DFT results

crystal	case	method	remark	energy with respect to 0.75 rutile TiO2 + 0.25 rutile SnO2 [meV per formula unit]
rutile-phase TiO2 with 2 substitutional Sn on the Ti sublattice per 8-formula-unit supercell	one special quasirandom structure, stress-free	DFT (LDA)	not checked against measurements	78.6
rutile-based superlattice of TiO2 and SnO2 layered parallel to the (001) plane	repeating sequence of 3 then 1 cation planes, unstressed cell	DFT-PBEsol	not checked against measurements	73.5
rutile-based superlattice of TiO2 and SnO2 layered parallel to the (110) plane	repeating sequence of 3 then 1 cation planes, unstressed cell	DFT-PBEsol	not checked against measurements; the rutile cell can't hold a distortion that may lower it	82.0